DFT results

compound & system & functional & remark & result \\
\hline
a-SiO₂ (4.1 OH/nm²) & reaction O-H* + O-P(NMe2)2* → (O)2P(NMe2)* + HNMe2 (later ligand exchange; following O-H* + P(NMe2)3 → O-P(NMe2)2* + HNMe2; the grafted P is bonded to one O of the surface), simulation cell of area 1.45 nm² & transition-state theory on rev-vdW-DF2//r2SCAN+rVV10 & r2SCAN+rVV10 missed its lab check on barriers; a lower path may exist; one patch of a glass that a learned potential made & log10 of the rate constant of crossing the barrier in s⁻¹ (100 °C) -0.2; log10 of the rate constant of crossing the barrier in s⁻¹ (200 °C) 2.8; log10 of the rate constant of crossing the barrier in s⁻¹ (300 °C) 4.7; log10 of the rate constant of crossing the barrier in s⁻¹ (400 °C) 6.1 \\
clean tantalum (110) surface & reaction OMe* + H* → MeOH (ligand's removal by adsorbed hydrogen; following MeOH → OMe* + H*), surface supercell of 1.23 nm² & transition-state theory on r2SCAN+rVV10 & not checked against measurements; the products lie above the transition state & log10 of the rate constant of crossing the barrier in s⁻¹ (100 °C) -23.2; log10 of the rate constant of crossing the barrier in s⁻¹ (200 °C) -15.4; log10 of the rate constant of crossing the barrier in s⁻¹ (300 °C) -10.4; log10 of the rate constant of crossing the barrier in s⁻¹ (400 °C) -6.8 \\
H-covered Si(111) & reaction GeCl2(g) + H* → GeHCl2* (insertion in a surface bond) at a surface Si atom, surface supercell of 1.15 nm² & transition-state theory on rev-vdW-DF2//r2SCAN+rVV10 & not checked against measurements & log10 of the rate constant of crossing the barrier in s⁻¹ (from the adsorbed state, 800 °C) 6.7; log10 of the rate constant of crossing the barrier in s⁻¹ (from the adsorbed state, 1000 °C) 7.5 \\
bare α-Al2O3(0001) & reaction SiH(NMe2)3 → SiH(NMe2)2* + NMe2* (dissociative adsorption), simulation cell of area 1.37 nm² & transition-state theory on RPBE//r2SCAN+rVV10 & r2SCAN+rVV10 missed its lab check on barriers & log10 of the rate constant of crossing the barrier in s⁻¹ (from the adsorbed state, 100 °C) 5.0; log10 of the rate constant of crossing the barrier in s⁻¹ (from the adsorbed state, 200 °C) 6.6; log10 of the rate constant of crossing the barrier in s⁻¹ (from the adsorbed state, 300 °C) 7.7; log10 of the rate constant of crossing the barrier in s⁻¹ (from the adsorbed state, 400 °C) 8.5 \\